{"compound": "K2GeBr2Cl2", "space_group": "I4/mmm", "method": "r²SCAN + spin-orbit coupling", "magnitude of the valence-band spin splitting [meV]": 0.00, "k-linear spin-splitting coefficient of the valence band [eV Å]": 0.00, "spin splitting ΔCB [meV]": 0.00, "conduction-band spin-splitting constant α [eV Å]": 0.00}
{"compound": "Zn2SnTa2O8", "space_group": "C2/c", "method": "r²SCAN + spin-orbit coupling", "magnitude of the valence-band spin splitting [meV]": 0.00, "k-linear spin-splitting coefficient of the valence band [eV Å]": 0.00, "spin splitting ΔCB [meV]": 0.00, "conduction-band spin-splitting constant α [eV Å]": 0.00}
{"compound": "Sr4N2ICl", "space_group": "R-3m", "method": "r²SCAN + spin-orbit coupling", "magnitude of the valence-band spin splitting [meV]": 0.00, "k-linear spin-splitting coefficient of the valence band [eV Å]": 0.00, "spin splitting ΔCB [meV]": 0.00, "conduction-band spin-splitting constant α [eV Å]": 0.00}
{"compound": "NaBiSe2", "space_group": "R-3m", "method": "r²SCAN + spin-orbit coupling", "magnitude of the valence-band spin splitting [meV]": 0.00, "k-linear spin-splitting coefficient of the valence band [eV Å]": 0.00, "spin splitting ΔCB [meV]": 0.00, "conduction-band spin-splitting constant α [eV Å]": 0.00}
{"compound": "BaBe2(BO3)2", "space_group": "C2/c", "method": "r²SCAN + spin-orbit coupling", "magnitude of the valence-band spin splitting [meV]": 0.00, "k-linear spin-splitting coefficient of the valence band [eV Å]": 0.00, "spin splitting ΔCB [meV]": 0.00, "conduction-band spin-splitting constant α [eV Å]": 0.00}
{"compound": "C17H12F4O", "space_group": "P-1", "method": "r²SCAN + spin-orbit coupling", "magnitude of the valence-band spin splitting [meV]": 0.00, "k-linear spin-splitting coefficient of the valence band [eV Å]": 0.00, "spin splitting ΔCB [meV]": 0.00, "conduction-band spin-splitting constant α [eV Å]": 0.00}
{"compound": "MgCdGe2O6", "space_group": "C2/c", "method": "r²SCAN + spin-orbit coupling", "magnitude of the valence-band spin splitting [meV]": 0.00, "k-linear spin-splitting coefficient of the valence band [eV Å]": 0.00, "spin splitting ΔCB [meV]": 0.00, "conduction-band spin-splitting constant α [eV Å]": 0.00}
{"compound": "CsIn3Cl8", "space_group": "P-3m1", "method": "r²SCAN + spin-orbit coupling", "magnitude of the valence-band spin splitting [meV]": 0.00, "k-linear spin-splitting coefficient of the valence band [eV Å]": 0.00, "spin splitting ΔCB [meV]": 0.00, "conduction-band spin-splitting constant α [eV Å]": 0.00}
{"compound": "NaAlO2", "space_group": "Pna21", "method": "r²SCAN + spin-orbit coupling", "magnitude of the valence-band spin splitting [meV]": 0.00, "spin splitting ΔCB [meV]": 0.00}
{"compound": "Cs3NbTeS3", "space_group": "R3m", "method": "r²SCAN + spin-orbit coupling", "magnitude of the valence-band spin splitting [meV]": 25, "k-linear spin-splitting coefficient of the valence band [eV Å]": 0.11, "spin splitting ΔCB [meV]": 0.00}
{"compound": "AuSeO3", "space_group": "P-1", "method": "r²SCAN + spin-orbit coupling", "magnitude of the valence-band spin splitting [meV]": 0.00, "k-linear spin-splitting coefficient of the valence band [eV Å]": 0.00, "spin splitting ΔCB [meV]": 0.00, "conduction-band spin-splitting constant α [eV Å]": 0.00}
{"compound": "Sr3InN3", "space_group": "P63/m", "method": "r²SCAN + spin-orbit coupling", "magnitude of the valence-band spin splitting [meV]": 0.00, "k-linear spin-splitting coefficient of the valence band [eV Å]": 0.00, "spin splitting ΔCB [meV]": 0.00, "conduction-band spin-splitting constant α [eV Å]": 0.00}